Within DFT (r2SCAN), TaZrCo$_4$Si$_4$ (space group Cmmm) (+0.8% biaxial strain in the (001) plane) is found to have an a-axis length of 5.209 Å, a cell length b of 9.696 Å, a unit-cell parameter c of 5.146 Å, a density of 7.926 g/cm³, an average nearest-neighbor distance ⟨d$_{NN}$⟩ of 2.339 Å and a smallest first-neighbour distance of tantalum of 2.829 Å.

HfYSb (space group P4/nmm) was studied in DFT (r2SCAN), where its a-axis length equals 4.286 Å, its unit-cell parameter c equals 8.176 Å, its density equals 8.607 g/cm³ and its average nearest-neighbor distance ⟨d$_{NN}$⟩ equals 3.059 Å.

Within DFT (r2SCAN), Ni$_8$CrV (space group P4/m) (+2.4% biaxial strain in the (001) plane) is found to have an a-axis length of 5.686 Å, a unit-cell parameter c of 3.341 Å, a density of 8.800 g/cm³, an average nearest-neighbor distance ⟨d$_{NN}$⟩ of 2.442 Å, a smallest first-neighbour distance of chromium of 2.433 Å and a longest center-to-vertex distance in the Cr coordination polyhedron of 2.543 Å.

In$_{2}$GaAlN$_{4}$ (space group P3m1) was studied in DFT (r2SCAN), where its a-axis length equals 3.336 Å, its unit-cell parameter c equals 10.95 Å, its density equals 6.015 g/cm³ and its average nearest-neighbor distance ⟨d$_{NN}$⟩ equals 1.989 Å.